Simulation summary

PET-OMat-S (machine-learned potential) predicts that TaMnSi (P-62m) has a frequency of the lowest Γ-point optical mode (negative values denote imaginary frequencies) of 117.8 1/cm. GGA-PBEsol gives t-zirconia (+3% uniaxial strain parallel to [001]) a frequency of the lowest Γ-point optical mode (negative values denote imaginary frequencies) of 91.75 1/cm. MACE-MPA-0 (machine-learned potential) predicts that orthorhombic ordered Si0.5Ge0.5 (Ama2) has a frequency of the lowest Γ-point optical mode (negative values denote imaginary frequencies) of 83.60 1/cm. PET-OMat-S (machine-learned potential) gives Ni3Cu3Si2 (R-3m) a frequency of the lowest Γ-point optical mode (negative values denote imaginary frequencies) of 50.56 1/cm. GGA-PBEsol predicts that an ultrathin sheet of BiSbSTe2 (+3% equibiaxial in-plane strain) has a frequency of the lowest Γ-point optical mode (negative values denote imaginary frequencies) of 39.63 1/cm. GGA-PBEsol predicts that NiAgSi4 (P4/mmm) has a frequency of the lowest Γ-point optical mode (negative values denote imaginary frequencies) of 60.96 1/cm. GGA-PBEsol gives C15 ZrMo2 a frequency of the lowest Γ-point optical mode (negative values denote imaginary frequencies) of 170.8 1/cm. r2SCAN meta-GGA gives double perovskite strontium magnesium tungstate (I4/m) ((001) biaxial strain, ε = -1%) a frequency of the lowest Γ-point optical mode (negative values denote imaginary frequencies) of 65.48 1/cm. GGA-PBEsol predicts that trigonal AlBNP (P3m1) has a frequency of the lowest Γ-point optical mode (negative values denote imaginary frequencies) of 178.0 1/cm. WC predicts that Li2TaSe2 (P-4m2) has a frequency of the lowest Γ-point optical mode (negative values denote imaginary frequencies) of 60.69 1/cm. GGA-PBE predicts that cubic strontium stannate (Pm-3m) (keeping the SrTiO3 lattice) has a frequency of the lowest Γ-point optical mode (negative values denote imaginary frequencies) of 125.5 1/cm. SevenNet-l3i5 (machine-learned potential) predicts that hexagonal ordered HfTa1.5Nb0.5N3 (P-6m2) has a frequency of the lowest Γ-point optical mode (negative values denote imaginary frequencies) of 55.97 1/cm. GGA-PBEsol predicts that rhombohedral Y2Sc3N5 (R-3m) has a frequency of the lowest Γ-point optical mode (negative values denote imaginary frequencies) of 101.7 1/cm. MACE-MPA-0+D3(BJ) (machine-learned potential) predicts that monoclinic GeC2O6 (C2) has a frequency of the lowest Γ-point optical mode (negative values denote imaginary frequencies) of 159.7 1/cm. PET-OMat-S (machine-learned potential) gives orthorhombic TiVSi4 (Amm2) a frequency of the lowest Γ-point optical mode (negative values denote imaginary frequencies) of 174.4 1/cm. PET-MAD-S 1.6 (machine-learned potential) gives tetragonal Mg2Cu5 (I4/mmm) a frequency of the lowest Γ-point optical mode (negative values denote imaginary frequencies) of 100.1 1/cm.